Computed values

When Cm2SiO4(CO3) in P-1 is calculated with HSE06, the calculated least direct gap is 6.40 eV and the calculated band gap with spin-orbit coupling is 5.73 eV.

When Ag3NbSe2S2 in Cmm2 is calculated with HSE06, the calculated least direct gap is 2.69 eV and the calculated band gap with spin-orbit coupling is 2.27 eV.

When NaUSn2S6 in R3 is calculated with HSE06, the calculated least direct gap is 1.13 eV.

We ran GW (G0W0 from r2SCAN) on CaZrGeO5 in P-1 and found that its calculated least direct gap is 6.50 eV, its quasiparticle weight at valence top is 0.77, its quasiparticle weight at conduction bottom is 0.83, its calculated band gap with spin-orbit coupling is 6.44 eV and its calculated least direct gap with spin-orbit coupling is 6.49 eV.

When CuGa2O4 in I4_1/amd is calculated with r2SCAN+U, the calculated least direct gap is 1.68 eV.

When Li2PrCoH8 in P-3m1 is calculated with HSE06 (remark: 4f levels left out), the calculated least direct gap is 2.85 eV.

We ran HSE06 on CuFeIBr3 in P1 and found that its calculated least direct gap is 2.00 eV and its calculated band gap with spin-orbit coupling is 1.92 eV.

We ran HSE06 on Li2Ni3SbO8 in R-3 and found that its calculated least direct gap is 2.59 eV and its calculated band gap with spin-orbit coupling is 2.30 eV.

We ran HSE06 on ordered Na3Sb0.5P0.5 in P-6m2 and found that its calculated least direct gap is 0.86 eV, its calculated band gap with spin-orbit coupling is 0.67 eV and its calculated least direct gap with spin-orbit coupling is 0.67 eV.

We ran HSE06 on C10H9ClN2O in P-1 and found that its calculated least direct gap is 4.04 eV and its calculated band gap with spin-orbit coupling is 4.00 eV.

We ran HSE06 on ordered CaSe0.5S0.5 in R-3m and found that its calculated least direct gap is 3.97 eV, its calculated band gap with spin-orbit coupling is 2.97 eV and its calculated least direct gap with spin-orbit coupling is 3.92 eV.

When Na2Nb3F9 in C2/m is calculated with HSE06, the calculated least direct gap is 2.23 eV and the calculated band gap with spin-orbit coupling is 2.21 eV.

When Pb2TiO(SeO3)2ClF in P21 is calculated with r2SCAN, the calculated least direct gap is 2.84 eV and the calculated band gap with spin-orbit coupling is 2.79 eV. In experiments on it, the band gap is 3.34 eV (monoclinic).

We ran HSE06 on Bi2CuAlS5 in Cmc21 and found that its calculated least direct gap is 1.71 eV, its calculated band gap with spin-orbit coupling is 1.15 eV and its calculated least direct gap with spin-orbit coupling is 1.23 eV.

We ran HSE06 on VS3O9 in Cc and found that its calculated least direct gap is 1.58 eV.

We ran HSE06 on Ag2Ga2Te3S in C2 and found that its calculated least direct gap is 1.44 eV, its calculated band gap with spin-orbit coupling is 1.29 eV and its calculated least direct gap with spin-orbit coupling is 1.29 eV.

We ran r2SCAN+rVV10 on K3Ce3UTe8 in R-3m and found that its calculated least direct gap is 0.30 eV.

We ran HSE06 on pyrite-type PdN2 in Pa-3 and found that its calculated least direct gap is 0.20 eV, its calculated band gap with spin-orbit coupling is 0.18 eV and its calculated least direct gap with spin-orbit coupling is 0.18 eV.

We ran HSE06 on K2CrOF5 in Cmcm and found that its calculated least direct gap is 4.16 eV.

When C30H20Co2N6O8 in P-1 is calculated with HSE06, the calculated least direct gap is 3.24 eV.

When SbTeSe in C2/m is calculated with GW (G0W0 from HSE06), the calculated least direct gap is 0.83 eV, the quasiparticle weight at valence top is 0.77 and the quasiparticle weight at conduction bottom is 0.77.

When CsLi2TaSe4 in Ama2 is calculated with r2SCAN+rVV10, the calculated least direct gap is 2.56 eV and the calculated band gap with spin-orbit coupling is 2.46 eV.

We ran r2SCAN+rVV10 on CsTl2SbO4 in Pmn2_1 and found that its calculated least direct gap is 2.06 eV and its calculated band gap with spin-orbit coupling is 1.82 eV.

We ran HSE06 on MoO(AsF6)F3 in P2_1/c and found that its calculated least direct gap is 5.58 eV and its calculated band gap with spin-orbit coupling is 5.58 eV.